Relaxed structures from a DFT study of interstitial Ni in MgZnO2 (Pmc21)

They can include metastable forms and reference structures, such as a clean host or a free molecule. Learned potentials proposed many of the starting structures, and made any amorphous part.

A periodic cell (Mg16NiO32Zn16, charge +2, atomic moments summing to 2 μB), relaxed in r2SCAN with forces of up to 0.14 eV/Å left:
65
Lattice="-6.5291 5.614 5.1527 -6.5291 5.614 -5.1527 -6.5291 -5.614 5.1527" pbc="T T T"
Mg -6.512 4.609 -2.675
O -8.142 3.738 -2.042
O -4.881 3.753 -1.985
O -9.754 6.461 -2.034
Zn -8.138 3.673 -0.095
Mg -9.829 6.585 -0.093
Mg -9.772 0.944 -0.012
Mg -6.514 0.942 -0.013
Mg -3.234 0.968 -0.049
Zn -11.406 3.759 -0.006
Zn -4.88 3.759 -0.004
Mg -13.041 6.612 -0.003
Zn -11.331 9.335 0.047
O -11.41 1.872 0.535
O -4.874 1.871 0.532
O -13.014 10.306 0.487
O -8.143 1.855 0.565
O -13.007 4.735 0.604
O -11.399 7.465 0.605
O -9.693 4.743 0.714
O -6.591 4.741 0.715
Ni -8.148 5.626 1.762
Mg -3.244 -1.001 2.482
Zn -14.673 1.838 2.528
Zn -11.458 1.819 2.52
Zn -4.827 1.82 2.517
Zn -8.142 1.91 2.537
Mg -9.805 -0.865 2.609
Mg -6.48 -0.861 2.608
Mg -16.249 4.655 2.571
Mg -13.096 4.655 2.571
Zn -14.672 7.455 2.553
Zn -11.398 7.472 2.572
Mg -10.003 4.517 2.736
Mg -6.288 4.521 2.741
O -8.145 3.898 3.045
O -13.061 0.845 3.115
O -9.673 6.476 3.083
O -4.876 -1.86 3.166
O -8.142 -1.669 3.234
O -9.78 1.011 3.172
O -6.505 1.013 3.175
O -11.585 3.648 3.221
O -4.704 3.649 3.217
O -14.672 3.695 3.191
O -16.316 6.521 3.171
O -13.027 6.521 3.17
Mg -6.522 -4.645 5.11
Mg -12.986 0.966 5.058
Mg -9.774 0.997 5.147
Zn -8.145 3.762 5.107
Zn -8.143 -1.802 5.225
Zn -14.672 3.74 5.166
Zn -11.483 3.722 5.204
O -9.8 4.693 5.645
O -8.143 -3.722 5.68
O -8.144 1.903 5.712
O -9.808 -0.878 5.757
O -14.671 1.752 5.801
O -11.417 1.849 5.756
O -16.271 4.698 5.799
O -13.074 4.697 5.798
Zn -11.413 1.859 7.722
Zn -14.662 2.166 7.858
O -13.139 0.866 8.238

A periodic cell (Mg16NiO32Zn16, charge +4), relaxed in r2SCAN with forces of up to 0.13 eV/Å left:
65
Lattice="-6.5291 5.614 5.1527 -6.5291 5.614 -5.1527 -6.5291 -5.614 5.1527" pbc="T T T"
Mg -6.529 4.674 -2.575
O -8.166 3.762 -2.002
O -4.864 3.78 -2.041
O -9.765 6.542 -1.915
Mg -3.203 0.975 0.023
Zn -8.167 3.73 -0.048
Zn -11.516 3.823 -0.044
Zn -4.817 3.821 -0.043
Mg -9.824 6.442 0.037
Zn -11.442 9.387 -0.021
Mg -10.064 1.142 0.23
Mg -6.266 1.138 0.222
O -8.164 1.626 0.462
O -9.81 4.565 0.6
O -6.523 4.563 0.599
O -13.093 4.812 0.563
O -11.407 7.5 0.598
O -13.034 10.335 0.61
O -11.639 2.005 0.661
O -4.693 2.003 0.66
Mg -13.009 4.67 2.494
Zn -14.695 7.583 2.467
Zn -11.22 7.588 2.52
Mg -9.752 -0.913 2.557
Mg -6.577 -0.916 2.558
Mg -3.273 -0.94 2.578
Zn -14.692 1.772 2.572
Zn -11.524 1.931 2.639
Zn -8.162 1.88 2.593
Zn -4.803 1.932 2.639
Mg -9.799 4.613 2.576
Mg -6.533 4.614 2.575
O -8.165 -1.895 3.111
O -4.936 -1.837 3.11
O -9.827 0.971 3.058
O -6.498 0.968 3.058
O -13.091 0.928 3.239
O -8.165 3.725 3.154
O -11.455 3.793 3.198
O -4.876 3.793 3.195
O -9.822 6.487 3.21
O -14.696 4.024 3.375
O -16.068 6.415 3.442
O -13.328 6.413 3.44
Ni -14.695 5.62 4.474
Zn -8.166 -1.797 5.117
Mg -9.797 1.038 5.062
Mg -6.531 1.039 5.063
Zn -11.416 3.769 5.135
Zn -8.166 3.805 5.148
Mg -6.597 -4.639 5.176
Mg -13.033 0.828 5.192
Zn -14.694 3.363 5.304
O -16.124 4.801 5.636
O -13.266 4.8 5.637
O -9.768 -0.803 5.714
O -8.165 1.91 5.697
O -8.165 -3.651 5.798
O -14.693 1.617 5.85
O -11.449 1.884 5.754
O -9.827 4.722 5.763
Mg -9.852 -0.942 7.645
Zn -11.625 1.965 7.679
Zn -14.692 1.798 7.829
O -13.034 0.873 8.363

A periodic cell (Mg16NiO32Zn16), relaxed in r2SCAN with forces of up to 0.20 eV/Å left:
65
Lattice="-6.5291 5.614 5.1527 -6.5291 5.614 -5.1527 -6.5291 -5.614 5.1527" pbc="T T T"
Mg -6.412 4.734 -2.73
Mg -9.789 4.643 -2.569
O -8.047 3.799 -2.194
O -4.897 3.748 -2.002
O -9.806 6.508 -1.956
Zn -7.651 3.977 -0.336
Mg -9.913 0.802 -0.076
Zn -11.55 3.713 -0.055
Zn -11.45 9.3 -0.056
Mg -6.566 0.912 0.003
Mg -3.299 0.968 0.035
Zn -4.79 3.711 -0.026
Mg -9.83 6.565 0.017
O -13.035 10.325 0.5
O -8.262 1.595 0.623
O -11.498 1.791 0.574
O -4.95 1.851 0.592
O -13.116 4.683 0.611
O -6.289 4.837 0.621
O -11.465 7.459 0.591
Ni -9.313 3.113 0.739
O -10.06 4.793 0.753
Mg -9.783 -0.967 2.57
Mg -6.555 -0.95 2.565
Zn -14.695 1.847 2.594
Zn -4.923 1.833 2.586
Zn -11.384 1.898 2.559
Zn -8.203 1.885 2.635
Mg -13.068 4.642 2.578
Mg -6.532 4.658 2.576
Zn -14.71 7.454 2.588
Zn -11.451 7.472 2.573
Mg -9.821 4.689 2.715
O -8.163 -1.88 3.148
O -4.917 -1.855 3.129
O -4.898 3.726 3.122
O -16.345 6.481 3.125
O -13.042 0.925 3.17
O -9.823 0.879 3.222
O -6.56 0.909 3.194
O -14.697 3.732 3.169
O -11.462 3.749 3.219
O -8.148 3.781 3.233
O -13.075 6.517 3.19
O -9.814 6.574 3.229
Mg -6.602 -4.659 5.1
Zn -8.165 -1.901 5.13
Mg -13.004 1.061 5.131
Mg -9.8 0.942 5.18
Mg -6.556 0.933 5.163
Zn -14.707 3.724 5.152
Zn -8.169 3.732 5.207
Zn -11.43 3.768 5.19
O -9.751 -0.931 5.747
O -14.699 1.827 5.721
O -8.196 -3.764 5.76
O -8.172 1.847 5.754
O -11.387 1.903 5.757
O -16.366 4.601 5.758
O -13.085 4.672 5.762
O -9.8 4.718 5.769
Mg -9.791 -1.005 7.695
Zn -14.716 1.856 7.706
Zn -11.438 1.863 7.727
O -13.078 0.925 8.301

A periodic cell (Mg16NiO32Zn16, charge +3, atomic moments summing to 1 μB), relaxed in r2SCAN with forces of up to 0.10 eV/Å left:
65
Lattice="-6.5291 5.614 5.1527 -6.5291 5.614 -5.1527 -6.5291 -5.614 5.1527" pbc="T T T"
Mg -9.797 4.681 -2.568
Mg -6.531 4.684 -2.568
O -8.163 3.773 -1.996
O -4.872 3.773 -2.041
O -9.766 6.537 -1.916
Mg -3.216 0.971 0.021
Zn -8.165 3.745 -0.025
Zn -11.505 3.826 -0.042
Zn -4.826 3.825 -0.043
Mg -9.83 6.471 0.039
Zn -11.426 9.398 -0.016
Mg -10.01 1.182 0.222
Mg -6.327 1.169 0.224
O -8.167 1.781 0.54
O -9.817 4.605 0.609
O -6.513 4.605 0.608
O -13.094 4.804 0.562
O -11.422 7.507 0.61
O -13.03 10.335 0.617
O -11.623 2.001 0.661
O -4.715 1.996 0.653
Mg -9.755 -0.926 2.537
Mg -6.568 -0.936 2.54
Mg -13.034 4.634 2.498
Zn -14.699 7.58 2.488
Zn -14.695 1.852 2.585
Zn -11.521 1.913 2.643
Zn -8.163 1.894 2.584
Zn -4.811 1.911 2.637
Mg -9.804 4.62 2.582
Mg -6.527 4.622 2.58
Zn -11.306 7.545 2.557
O -8.165 -1.886 3.115
O -4.922 -1.85 3.115
O -6.501 0.947 3.071
O -9.828 0.952 3.071
O -13.095 0.925 3.242
O -8.164 3.749 3.169
O -14.698 3.827 3.249
O -11.452 3.784 3.198
O -4.88 3.781 3.193
O -9.83 6.492 3.207
O -16.121 6.427 3.402
O -13.305 6.409 3.413
Ni -14.704 5.597 4.442
Zn -8.166 -1.819 5.118
Mg -9.794 1.033 5.066
Mg -6.534 1.032 5.067
Zn -11.434 3.781 5.144
Mg -6.586 -4.642 5.173
Mg -13.025 0.859 5.198
Zn -14.687 3.372 5.234
Zn -8.164 3.803 5.154
O -16.129 4.811 5.619
O -13.255 4.801 5.628
O -9.766 -0.811 5.712
O -8.164 1.904 5.704
O -8.166 -3.679 5.772
O -11.433 1.891 5.769
O -9.826 4.721 5.77
O -14.694 1.636 5.853
Mg -9.83 -0.976 7.649
Zn -11.512 1.909 7.724
Zn -14.687 1.809 7.834
O -13.021 0.878 8.36

A periodic cell (Mg16NiO32Zn16, charge +2, atomic moments summing to 2 μB), relaxed in r2SCAN:
65
Lattice="-6.5291 5.614 5.1527 -6.5291 5.614 -5.1527 -6.5291 -5.614 5.1527" pbc="T T T"
Mg -6.462 4.614 -2.579
Mg -9.756 4.537 -2.506
O -9.758 6.476 -2.079
O -8.078 3.702 -1.96
O -4.757 3.702 -1.913
Mg -9.756 0.975 -0.054
Mg -12.978 6.592 -0.058
Mg -9.757 6.581 -0.083
Zn -11.391 9.392 -0.064
Mg -13.033 0.952 0.018
Mg -6.478 0.95 0.017
Zn -11.319 3.723 0.013
Zn -8.19 3.722 0.016
Mg -3.226 0.661 0.201
Zn -5.112 3.854 0.177
O -4.758 1.9 0.487
O -11.362 7.512 0.536
O -11.395 1.855 0.587
O -8.117 1.853 0.587
O -9.755 4.751 0.623
O -13.027 10.288 0.601
O -12.867 4.775 0.669
O -6.643 4.777 0.67
Mg -9.756 -0.864 2.465
Zn -11.468 7.428 2.475
Mg -6.521 -1 2.573
Zn -14.652 1.843 2.551
Zn -4.864 1.842 2.553
Zn -11.375 1.89 2.572
Zn -8.137 1.888 2.571
Mg -12.976 4.672 2.639
Mg -9.755 4.695 2.598
Mg -6.536 4.673 2.641
Zn -14.647 7.444 2.557
O -13.023 0.895 3.12
O -6.49 0.894 3.121
O -14.636 3.729 3.085
O -4.875 3.73 3.085
O -16.283 6.497 3.126
O -8.226 -1.914 3.238
O -4.905 -1.911 3.19
O -9.756 0.93 3.17
O -11.36 3.758 3.195
O -8.152 3.757 3.195
O -13.011 6.534 3.21
O -9.755 6.627 3.303
Ni -9.756 -2.807 4.315
Mg -9.757 0.902 5.132
Mg -13.064 0.979 5.094
Zn -14.659 3.776 5.087
Zn -11.415 3.643 5.168
Zn -8.1 3.64 5.17
Zn -7.867 -1.759 5.327
O -8.225 -3.714 5.639
O -9.754 -1.063 5.655
O -11.408 1.765 5.729
O -8.105 1.762 5.729
O -14.68 1.897 5.69
O -16.288 4.712 5.681
O -9.756 4.469 5.846
O -13.019 4.673 5.752
Zn -14.569 1.811 7.629
Mg -9.755 -0.985 7.691
Zn -11.391 1.831 7.71
O -13.025 0.921 8.364

A periodic cell (Mg16NiO32Zn16, charge +1, atomic moments summing to 1 μB), relaxed in r2SCAN:
65
Lattice="-6.5291 5.614 5.1527 -6.5291 5.614 -5.1527 -6.5291 -5.614 5.1527" pbc="T T T"
Mg -6.533 4.655 -2.528
Mg -9.822 4.741 -2.366
O -4.906 3.728 -1.974
O -8.168 3.76 -1.948
O -9.804 6.612 -1.882
Mg -9.81 0.933 0.033
Mg -13.049 0.954 0.011
Mg -6.567 0.96 0.014
Mg -3.288 0.99 0.022
Zn -11.444 3.738 0.045
Zn -4.919 3.692 0.003
Zn -8.165 3.751 0.041
Mg -13.073 6.538 0.022
Zn -11.398 9.325 0
Mg -9.803 6.605 0.075
O -4.937 1.836 0.614
O -11.432 1.858 0.596
O -8.188 1.867 0.586
O -13.092 4.677 0.591
O -9.806 4.709 0.594
O -6.516 4.699 0.577
O -11.469 7.467 0.629
O -13.008 10.315 0.646
O -3.359 -0.797 0.776
Mg -9.808 -1.024 2.544
Mg -13.107 4.667 2.537
Mg -6.498 4.674 2.52
Mg -6.554 -0.959 2.622
Zn -11.436 1.844 2.568
Zn -8.18 1.829 2.556
Zn -14.692 1.86 2.596
Zn -4.918 1.858 2.598
Mg -16.337 4.624 2.605
Mg -9.806 4.657 2.562
Zn -11.452 7.461 2.613
Zn -14.722 7.477 2.674
O -9.808 0.858 3.118
O -8.144 3.75 3.085
O -11.46 3.756 3.111
O -8.18 -1.884 3.183
O -4.931 -1.866 3.214
O -13.055 0.922 3.206
O -6.558 0.921 3.212
O -14.689 3.741 3.18
O -4.927 3.741 3.182
O -16.339 6.49 3.22
O -13.086 6.514 3.196
O -9.808 6.51 3.204
Mg -9.805 0.724 5.049
Zn -11.685 3.809 5.009
Zn -7.872 3.759 4.966
Zn -8.161 -1.935 5.16
Mg -13.054 0.951 5.167
Zn -14.734 3.716 5.153
O -11.348 1.809 5.735
O -8.242 1.77 5.746
O -16.334 4.669 5.75
O -8.157 -3.798 5.763
O -9.804 -1.038 5.792
O -14.669 1.857 5.783
O -13.14 4.71 5.8
Ni -9.758 3.011 6.018
Zn -14.696 1.851 7.768
Zn -11.422 1.862 7.807
O -13.058 0.902 8.343

A periodic cell (Mg16NiO32Zn16, charge +1, atomic moments summing to 1 μB), relaxed in r2SCAN:
65
Lattice="-6.5291 5.614 5.1527 -6.5291 5.614 -5.1527 -6.5291 -5.614 5.1527" pbc="T T T"
Mg -6.491 4.695 -2.552
Mg -9.765 4.665 -2.54
O -4.788 3.76 -2.095
O -8.121 3.772 -1.98
O -9.796 6.546 -1.953
Zn -11.933 9.463 -0.359
Zn -8.154 3.758 -0.01
Zn -4.883 3.771 -0.004
Mg -9.767 6.506 0.004
Mg -9.761 0.994 0.067
Mg -6.537 0.97 0.083
Mg -3.233 0.966 0.062
Zn -11.408 3.757 0.065
Mg -13.068 6.549 0.06
O -6.509 4.747 0.497
O -11.418 1.865 0.62
O -8.137 1.919 0.641
O -4.882 1.899 0.559
O -13.196 10.41 0.638
O -13.027 4.708 0.692
O -9.76 4.681 0.656
O -11.416 7.374 0.694
O -9.495 -0.74 0.915
Ni -10.431 8.91 1.174
Mg -6.587 4.76 2.439
Zn -4.879 1.844 2.547
Mg -6.466 -0.938 2.638
Zn -14.677 1.881 2.641
Zn -11.404 1.915 2.601
Zn -8.119 1.927 2.616
Mg -13.059 4.657 2.649
Mg -9.771 4.66 2.621
Zn -14.697 7.499 2.646
Zn -11.444 7.337 2.791
Mg -9.625 -0.763 2.909
O -4.951 3.791 2.989
O -4.848 -1.841 3.24
O -13.025 0.957 3.195
O -6.5 0.951 3.235
O -14.716 3.776 3.216
O -11.413 3.789 3.213
O -8.106 3.805 3.199
O -16.324 6.521 3.236
O -9.743 6.523 3.25
O -8.062 -1.845 3.286
O -9.761 1.1 3.324
O -13.101 6.517 3.274
Mg -13.043 1.028 5.15
Mg -6.556 -4.571 5.172
Zn -14.593 3.81 5.189
Zn -11.41 3.766 5.193
Zn -8.248 3.756 5.177
Zn -8.105 -1.854 5.253
Mg -9.793 1.06 5.271
O -9.781 -0.866 5.703
O -8.172 -3.71 5.819
O -14.707 1.897 5.752
O -11.441 1.906 5.825
O -8.125 1.9 5.814
O -12.992 4.728 5.829
O -9.81 4.722 5.809
Mg -9.783 -0.929 7.698
Zn -14.697 1.931 7.758
Zn -11.426 1.9 7.808
O -13.066 0.946 8.353

A periodic cell (Mg16NiO32Zn16), relaxed in r2SCAN:
65
Lattice="-6.5291 5.614 5.1527 -6.5291 5.614 -5.1527 -6.5291 -5.614 5.1527" pbc="T T T"
Mg -6.503 4.553 -2.661
O -9.81 6.411 -2.073
O -8.139 3.721 -2
O -4.927 3.681 -1.954
Mg -9.793 6.54 -0.075
Mg -12.996 0.897 -0.042
Mg -3.287 0.901 -0.038
Mg -9.801 0.993 -0.011
Mg -6.481 0.995 -0.007
Zn -11.356 3.734 0.019
Zn -4.931 3.739 0.016
Zn -8.141 3.762 -0.015
Mg -13.043 6.661 0.035
Zn -11.281 9.357 -0.024
O -13.022 4.737 0.453
O -13.01 10.255 0.532
O -11.432 1.875 0.583
O -8.142 1.861 0.557
O -4.851 1.88 0.583
O -9.762 4.7 0.609
O -6.525 4.708 0.608
O -11.376 7.48 0.579
O -9.932 -0.741 0.864
O -6.341 -0.744 0.864
Zn -14.666 1.622 2.342
Mg -3.245 -1.061 2.492
Zn -8.142 1.878 2.548
Mg -13.021 4.654 2.465
Zn -11.425 1.875 2.567
Zn -4.856 1.879 2.567
Mg -9.777 4.648 2.574
Mg -6.512 4.649 2.572
Zn -14.669 7.442 2.623
Zn -11.39 7.452 2.554
O -14.679 3.693 2.657
Mg -9.892 -0.867 2.841
Mg -6.387 -0.863 2.844
O -8.139 -1.8 3.045
O -13 0.795 3.083
O -11.429 3.767 3.138
O -8.144 3.759 3.131
O -4.862 3.769 3.138
O -4.82 -1.932 3.2
O -9.776 1.028 3.243
O -6.507 1.03 3.244
O -16.317 6.486 3.168
O -13.027 6.485 3.172
O -9.78 6.511 3.163
Ni -14.708 2.869 4.27
Mg -13.035 0.938 5.077
Zn -11.516 3.745 5.128
Zn -8.137 3.74 5.107
Zn -8.142 -1.888 5.19
Mg -9.776 1.047 5.187
O -8.14 -3.819 5.553
O -9.791 -0.877 5.605
O -11.446 1.868 5.728
O -9.794 4.643 5.685
O -14.684 1.775 5.776
O -8.145 1.887 5.796
Zn -14.663 4.176 6.022
Mg -9.798 -0.957 7.616
Zn -11.425 1.84 7.705
Zn -14.674 1.838 7.77
O -13.037 0.899 8.311

A periodic cell (Mg16NiO32Zn16, charge +2, atomic moments summing to 2 μB), relaxed in r2SCAN with forces of up to 0.14 eV/Å left:
65
Lattice="-6.5291 5.614 5.1527 -6.5291 5.614 -5.1527 -6.5291 -5.614 5.1527" pbc="T T T"
Mg -6.541 4.638 -2.585
O -8.172 3.732 -2.021
O -4.9 3.785 -1.974
O -9.835 6.514 -1.968
Mg -9.802 1.027 -0.097
Mg -6.541 1.025 -0.097
Zn -11.385 9.431 -0.065
Mg -13.039 0.886 0.031
Mg -3.303 0.885 0.024
Zn -11.451 3.779 -0.012
Zn -8.175 3.794 -0.028
Zn -4.904 3.776 -0.008
Mg -9.748 6.594 -0.002
Mg -12.841 6.735 0.153
O -8.171 1.899 0.533
O -13.181 4.776 0.502
O -11.435 1.885 0.589
O -4.907 1.881 0.589
O -9.82 4.727 0.591
O -6.531 4.729 0.59
O -11.261 7.605 0.641
O -13.062 10.238 0.593
Mg -9.862 -0.945 2.48
Mg -6.484 -0.947 2.479
Zn -8.171 1.961 2.48
Mg -13.083 4.669 2.522
Zn -14.701 7.486 2.527
Mg -3.274 -0.973 2.568
Zn -14.701 1.822 2.649
Zn -11.437 1.878 2.568
Zn -4.906 1.874 2.568
Mg -9.803 4.69 2.561
Mg -6.543 4.691 2.561
Zn -11.361 7.528 2.624
O -14.7 3.742 3.099
O -11.444 3.764 3.107
O -8.172 3.781 3.137
O -4.902 3.762 3.102
O -16.356 6.557 3.067
O -13.043 6.557 3.067
O -4.915 -1.83 3.175
O -8.169 -1.734 3.222
O -13.035 0.9 3.178
O -9.768 6.551 3.215
O -9.717 0.894 3.284
O -6.617 0.892 3.29
Ni -8.165 0.003 4.34
Mg -13.121 0.981 5.145
Zn -8.172 3.727 5.111
Zn -14.703 3.798 5.1
Zn -11.49 3.816 5.094
Zn -8.188 -2.152 5.27
Mg -10.024 1.116 5.302
O -8.171 1.741 5.62
O -9.706 -0.843 5.658
O -9.812 4.625 5.746
O -16.313 4.791 5.691
O -13.092 4.789 5.69
O -8.178 -3.927 5.816
O -14.699 1.94 5.763
O -11.606 1.984 5.791
Mg -9.792 -0.946 7.677
Zn -14.697 1.893 7.737
Zn -11.508 1.911 7.774
O -13.1 0.936 8.373

A periodic cell (Mg16NiO32Zn16, charge +1, atomic moments summing to 1 μB), relaxed in r2SCAN with forces of up to 0.21 eV/Å left:
65
Lattice="-6.5291 5.614 5.1527 -6.5291 5.614 -5.1527 -6.5291 -5.614 5.1527" pbc="T T T"
Mg -9.8 4.686 -2.505
Mg -6.493 4.682 -2.519
O -8.146 3.751 -2.029
O -4.921 3.708 -1.934
O -9.751 6.542 -1.919
Mg -9.854 0.883 -0.185
Mg -6.498 0.942 -0.077
Mg -13.027 0.988 0.026
Mg -3.269 0.988 0.038
Zn -11.372 3.71 0.029
Zn -8.134 3.782 -0.031
Zn -4.883 3.753 0.04
Mg -9.729 6.578 0.042
Zn -11.436 9.338 0.002
Mg -12.915 6.419 0.241
O -8.199 1.823 0.374
O -11.358 1.835 0.602
O -4.923 1.863 0.618
O -9.752 4.689 0.634
O -6.523 4.718 0.599
O -11.344 7.483 0.645
O -13.022 4.56 0.693
O -12.989 10.36 0.676
Zn -8.584 1.554 2.167
Zn -14.652 7.499 2.544
Mg -9.838 -1.064 2.572
Mg -6.492 -0.98 2.611
Zn -4.827 1.848 2.595
Zn -14.683 1.869 2.586
Zn -11.49 1.878 2.58
Mg -13.044 4.577 2.643
Mg -9.778 4.698 2.612
Mg -6.465 4.795 2.556
Zn -11.381 7.477 2.615
O -16.282 6.515 3.03
O -13.042 6.496 3.09
O -4.867 -1.874 3.204
O -8.152 -1.847 3.164
O -9.935 0.796 3.192
O -13.074 0.931 3.209
O -14.692 3.733 3.216
O -11.376 3.739 3.202
O -4.896 3.762 3.154
O -9.772 6.554 3.23
O -8.102 4.021 3.314
O -6.348 0.809 3.387
Ni -7.257 2.42 3.691
Zn -8.137 -1.891 5.145
Mg -9.75 0.943 5.153
Mg -13.028 0.987 5.161
Zn -14.682 3.746 5.2
Zn -11.42 3.753 5.186
Zn -8.174 3.958 5.37
O -8.056 1.899 5.599
O -9.758 -0.935 5.741
O -11.379 1.869 5.721
O -8.149 -3.763 5.759
O -14.643 1.873 5.792
O -16.322 4.703 5.755
O -13.05 4.727 5.783
O -9.847 4.75 5.841
Mg -9.76 -0.999 7.693
Zn -11.39 1.905 7.69
Zn -14.665 1.87 7.773
O -12.993 1 8.366

A periodic cell (Mg16NiO32Zn16, charge +1, atomic moments summing to 1 μB), relaxed in r2SCAN with forces of up to 0.13 eV/Å left:
65
Lattice="-6.5291 5.614 5.1527 -6.5291 5.614 -5.1527 -6.5291 -5.614 5.1527" pbc="T T T"
Mg -6.486 4.688 -2.548
O -8.147 3.763 -2.084
O -4.874 3.762 -1.987
O -9.786 6.547 -1.998
Mg -6.372 0.844 -0.355
Mg -9.749 0.948 -0.097
Zn -8.12 3.809 -0.079
Mg -13.007 0.978 -0.005
Mg -3.23 0.969 -0.018
Zn -11.398 3.745 -0.021
Zn -4.904 3.718 -0.006
Mg -9.778 6.588 -0.039
Zn -11.395 9.381 -0.014
Mg -13.021 6.546 0.08
O -8.038 1.858 0.233
O -4.906 1.815 0.523
O -13.05 4.647 0.548
O -11.394 7.502 0.537
O -11.347 1.859 0.574
O -9.756 4.702 0.558
O -6.512 4.711 0.591
O -12.977 10.356 0.647
Ni -7.309 1.473 1.821
Mg -6.516 -1.013 2.537
Zn -11.496 1.855 2.549
Zn -4.821 1.914 2.53
Mg -13.05 4.575 2.488
Mg -9.824 4.75 2.522
Zn -14.694 7.505 2.513
Zn -11.358 7.553 2.492
Mg -9.778 -0.928 2.565
Mg -3.279 -0.934 2.584
Zn -14.688 1.865 2.555
Mg -16.299 4.604 2.613
Mg -6.537 4.649 2.567
O -13.029 6.508 2.879
O -8.162 -1.866 3.128
O -11.389 3.744 3.13
O -16.308 6.523 3.061
O -4.883 -1.867 3.16
O -13.087 0.93 3.194
O -14.659 3.734 3.176
O -4.902 3.761 3.161
O -9.809 6.575 3.173
O -6.432 0.867 3.253
O -8.222 3.953 3.301
O -10.005 0.847 3.39
Zn -8.695 2.16 3.481
Zn -8.158 -1.896 5.102
Zn -11.393 3.719 5.125
Mg -13.08 0.976 5.156
Zn -14.674 3.745 5.163
Zn -8.122 3.936 5.335
Mg -9.914 0.836 5.386
O -8.214 1.891 5.572
O -8.125 -3.768 5.726
O -14.701 1.872 5.748
O -16.297 4.731 5.738
O -13.017 4.707 5.691
O -9.784 -1.033 5.812
O -11.479 1.883 5.784
O -9.828 4.73 5.779
Zn -14.681 1.858 7.727
Zn -11.46 1.878 7.754
O -13.056 0.906 8.34

A periodic cell (Mg16NiO32Zn16), relaxed in r2SCAN with forces of up to 0.11 eV/Å left:
65
Lattice="-6.5291 5.614 5.1527 -6.5291 5.614 -5.1527 -6.5291 -5.614 5.1527" pbc="T T T"
Mg -6.47 4.658 -2.709
O -8.122 3.69 -2.52
O -4.881 3.769 -2.034
O -9.772 6.485 -1.997
Ni -8.118 2.871 -0.903
Mg -9.768 0.936 -0.097
Mg -6.484 0.93 -0.088
Mg -3.228 1.05 0.015
Mg -13.024 1.05 0.016
Zn -11.271 3.747 -0.042
Zn -4.987 3.743 -0.046
Mg -9.79 6.614 -0.024
Zn -11.341 9.354 -0.001
O -13.006 10.355 0.434
O -13 4.644 0.514
O -8.126 1.782 0.603
O -11.356 1.87 0.56
O -4.897 1.869 0.563
O -11.423 7.495 0.566
Zn -8.132 4.183 0.848
O -6.335 4.873 0.844
O -9.931 4.882 0.851
Zn -14.663 7.229 2.323
Mg -3.249 -0.959 2.45
Zn -11.373 1.84 2.534
Zn -4.878 1.84 2.537
Mg -13.02 4.553 2.473
Mg -9.757 -0.967 2.555
Mg -6.495 -0.967 2.557
Zn -14.656 1.827 2.604
Zn -8.129 1.841 2.602
Zn -11.42 7.489 2.551
Mg -9.881 4.75 2.826
Mg -6.373 4.75 2.821
O -8.128 3.815 3.033
O -8.126 -1.857 3.113
O -4.842 -1.846 3.122
O -9.764 0.898 3.141
O -6.492 0.899 3.139
O -14.656 3.721 3.134
O -16.327 6.41 3.058
O -12.987 6.41 3.068
O -13.009 0.872 3.154
O -11.444 3.683 3.182
O -4.812 3.684 3.182
O -9.764 6.644 3.226
Zn -8.129 -1.871 5.089
Mg -9.804 0.897 5.094
Mg -6.453 0.9 5.091
Mg -12.995 0.997 5.127
Zn -14.657 3.765 5.119
Zn -11.442 3.739 5.151
Zn -8.127 3.727 5.177
O -8.128 1.794 5.535
O -9.777 4.74 5.591
O -9.786 -0.973 5.668
O -14.657 1.862 5.691
O -11.364 1.88 5.719
O -16.275 4.707 5.742
O -13.036 4.703 5.744
O -8.127 -3.724 5.778
Mg -9.765 -1.063 7.626
Zn -14.659 1.876 7.684
Zn -11.374 1.878 7.701
O -13.023 1.027 8.378

A periodic cell (Mg16NiO32Zn16, charge +2, atomic moments summing to 2 μB), relaxed in r2SCAN with forces of up to 0.17 eV/Å left:
65
Lattice="-6.5291 5.614 5.1527 -6.5291 5.614 -5.1527 -6.5291 -5.614 5.1527" pbc="T T T"
Mg -9.793 4.69 -2.568
Mg -6.536 4.69 -2.569
O -8.164 3.777 -1.992
O -4.896 3.76 -2.026
O -9.764 6.549 -1.91
Mg -3.211 0.976 0.015
Zn -8.165 3.723 -0.02
Zn -11.483 3.812 -0.04
Zn -4.847 3.811 -0.04
Zn -11.421 9.387 0.012
Mg -9.827 6.496 0.053
Mg -10.022 1.116 0.177
Mg -6.307 1.114 0.177
O -8.165 1.734 0.488
O -9.804 4.619 0.616
O -6.526 4.619 0.616
O -13.083 4.786 0.562
O -11.432 7.492 0.61
O -13.049 10.338 0.613
O -11.605 1.982 0.663
O -4.725 1.982 0.664
Mg -9.784 -0.951 2.547
Mg -6.545 -0.951 2.547
Mg -13.006 4.663 2.502
Zn -14.694 7.573 2.501
Zn -14.694 1.89 2.608
Zn -11.503 1.909 2.646
Zn -8.165 1.867 2.551
Zn -4.827 1.908 2.646
Mg -9.795 4.634 2.591
Mg -6.534 4.634 2.59
Zn -11.431 7.486 2.591
O -8.164 -1.873 3.124
O -4.904 -1.854 3.127
O -9.822 0.938 3.088
O -6.508 0.938 3.088
O -13.095 0.935 3.243
O -8.165 3.727 3.155
O -11.437 3.781 3.198
O -4.892 3.78 3.198
O -14.694 3.88 3.244
O -9.829 6.51 3.201
O -16.247 6.505 3.308
O -13.142 6.504 3.309
Ni -14.695 5.619 4.363
Zn -8.166 -1.819 5.124
Mg -9.795 1.021 5.077
Mg -6.535 1.021 5.077
Zn -8.165 3.79 5.148
Mg -6.589 -4.638 5.167
Mg -13.032 0.88 5.206
Zn -11.437 3.773 5.165
Zn -14.692 3.459 5.287
O -9.777 -0.828 5.715
O -8.165 1.895 5.708
O -16.223 4.769 5.676
O -13.164 4.768 5.677
O -8.165 -3.677 5.787
O -14.694 1.686 5.834
O -11.427 1.878 5.763
O -9.81 4.724 5.767
Mg -9.853 -0.951 7.656
Zn -11.426 1.872 7.743
Zn -14.694 1.821 7.824
O -13.029 0.895 8.353
